Task: estimate the DFT-PBEsol result for NiAuSn [I4/mmm] (-1.5% uniaxial strain along [100]).
Answer: density of states within about 0.2 eV of the Fermi level 0.655 states/eV per atom, energy relative to the unstrained cell 1.219 meV/atom and uniaxial stress, positive in tension -1.473 GPa